Calculated properties

* Si: the Si(001) surface with 2 P and 2 H added, structure 70c788: PBEsol E − E_initial -2.68 eV
* HfO2: polar orthorhombic HfO2 with 1 N, 1 Y and 1 H added, and 1 Hf and 1 O removed, in charge state −1, structure d422b7: PBEsol E − E_initial -0.70 eV